Calculations on orthorhombic GeSn2C2 [Imm2] (at 0.5 gigapascals) with rev-vdW-DF2 yield an atomic volume of 17.4 Å³ per atom.
Calculations on hexagonal HfWN2 [P-6m2] with PET-OMat-S (machine-learned potential) yield an arithmetic mean of the Voigt and Reuss shear moduli of 190.1 GPa, an E_Hill of 472.6 GPa, an elastic constant C11 of 561.0 GPa, an elastic constant C12 of 146.6 GPa, an elastic constant C13 of 185.5 GPa and an elastic constant C33 of 608.5 GPa.